Calculated properties

Within DFT-r2SCAN, tetragonal Al₂CuAgS₄ (I4̄2m) is found to have an Al–S nearest-neighbor distance of 2.28 Å, a Cu–S nearest-neighbor distance of 2.31 Å and an Ag–S nearest-neighbor distance of 2.51 Å.
triclinic PdY₆Br₁₀ (P1̄) was studied in r²SCAN+rVV10, where its Y–Pd nearest-neighbor distance equals 2.68 Å and its Y–Br nearest-neighbor distance equals 2.81 Å.